Simulation summary

- cubic antiperovskite copper palladium nitride: r²SCAN magnetization M 0.0 Bohr magnetons per atom
- Ta6C5Te (P-3m1): r²SCAN magnetization M 0.0 Bohr magnetons per atom
- Pt6Ni3Ti7N3 (Pm-3m): PBEsol magnetization M 0.0 Bohr magnetons per atom
- Cs2Ca4SiAs2 (I4/mmm): r²SCAN magnetization M 0.0 Bohr magnetons per atom
- CoGe3 (Cmmm): r²SCAN magnetization M 0.0 Bohr magnetons per atom
- copper dinitrate (Cu(NO3)2) (Pmn21): r²SCAN+U magnetization M 0.0 Bohr magnetons per atom
- MgIn4 (I4/mmm): r²SCAN+rVV10 magnetization M 0.0 Bohr magnetons per atom
- Zn2Cu2Ge3I12 (C2/m): r²SCAN+rVV10 magnetization M 0.0 Bohr magnetons per atom
- SnTa2ZrC2 (P-3m1): r²SCAN magnetization M 0.0 Bohr magnetons per atom
- Mg8La (I4/mmm): r²SCAN magnetization M 0.0 Bohr magnetons per atom
- Y6Co2Zn (Immm): r²SCAN (remark: the magnetic order is undecided) magnetization M 0.0 Bohr magnetons per atom
- TaSnS4 (P3m1): r²SCAN magnetization M 0.0 Bohr magnetons per atom
- Ti2Hf2RbN5 (R-3m): r²SCAN magnetization M 0.0 Bohr magnetons per atom
- AgYSrS3 (C2/m): r²SCAN magnetization M 0.0 Bohr magnetons per atom
- Sm18Si4As17 (R-3m): r²SCAN (remark: 4f moments left out) magnetization M 0.0 Bohr magnetons per atom
- Re2Ta3Mg2Na (P4/mmm): r²SCAN magnetization M 0.0 Bohr magnetons per atom
- K2CuVSe4 (Fddd): r²SCAN magnetization M 0.0 Bohr magnetons per atom
- CaBi4O9 (P2/c): r²SCAN+rVV10 magnetization M 0.0 Bohr magnetons per atom
- CuGa2O4H (P1): r²SCAN+D4 magnetization M 0.0 Bohr magnetons per atom
- PdZn11Te8Se4 (P1): r²SCAN+rVV10 magnetization M 0.0 Bohr magnetons per atom
- Ba4Sb6O19 (Pn-3): r²SCAN magnetization M 0.0 Bohr magnetons per atom
- MoScCu8Tl22Br48 (P-1): r²SCAN+U+rVV10 (remark: the magnetic order is undecided) magnetization M 0.0 Bohr magnetons per atom
- Al5Si4C4N5 (P3m1): r²SCAN+rVV10 magnetization M 0.0 Bohr magnetons per atom
- In4Sb3Te (P3m1): r²SCAN+rVV10 magnetization M 0.0 Bohr magnetons per atom
- NiRhAl2 (Fm-3m): PBEsol magnetization M 0.0 Bohr magnetons per atom
- Ni16Cu3O19 (R3): r²SCAN+U magnetization M 0.0 Bohr magnetons per atom
- PtMg15O16 (P42/mmc): r²SCAN0 magnetization M 0.0 Bohr magnetons per atom
- Cu2SiSe2S (Cc): r²SCAN magnetization M 0.0 Bohr magnetons per atom
- PdAc6I10 (P-1): r²SCAN+rVV10 magnetization M 0.0 Bohr magnetons per atom
- Pt5La3CaNaAs5 (Cc): r²SCAN magnetization M 0.0 Bohr magnetons per atom
- Fe3Mn3Ge2 (P-6m2): r²SCAN magnetization M 1.3 Bohr magnetons per atom
- Hg2Ta3Sc2C4 (R-3m): r²SCAN magnetization M 0.0 Bohr magnetons per atom